Q: What does RPBE//rev-vdW-DF2 give for the reaction Ru(Me-amd)2(CO)2* → Ru(Me-amd)2(CO)* + CO* on Ru(0001) precovered with 10.1 H per nm² (1.59 nm² cell, Me-amd: N,N'-dimethylacetamidinate) (remark: the search may have missed a lower arrangement of the layer)?
A: The apparent activation energy relative to the gas-phase reactant is 0.90 eV.

Task: estimate the RPBE//rev-vdW-DF2 result for the reaction Ir(cod)(Cp)* → Ir(cod)* + (Cp)* on Ir(211) precovered with 5.5 H per nm² (1.82 nm² cell, cod: 1,5-cyclooctadiene) (remark: a lower path may have been missed).
Answer: apparent activation energy relative to the gas-phase reactant 0.32 eV

Task: estimate the r2SCAN+rVV10//rev-vdW-DF2 result for the reaction Mo(CH2CHCH2)Cp(CO)2* → Mo(CH2CCH2)Cp(CO)2* + H* on Mo(321) precovered with 1.8 (Cp) per nm² (1.67 nm² cell) (remark: the same calculation in rev-vdW-DF2 missed its lab check on clean surfaces' barriers).
Answer: apparent activation energy relative to the gas-phase reactant -4.62 eV

Task: estimate the optB88-vdW//rev-vdW-DF2 result for the reaction Rh(EtCp)(chd)* → Rh(cyclo[CH2CHCHCHCHCH])(EtCp)* + H* on Rh(211) precovered with 1.1 (EtCp) per nm² (1.78 nm² cell, chd: 1,3-cyclohexadiene) (remark: the same calculation in rev-vdW-DF2 missed its lab check on clean surfaces' barriers).
Answer: apparent activation energy relative to the gas-phase reactant -2.56 eV and ΔΔE_TS (covered − clean, each vs. gas phase) 0.37 eV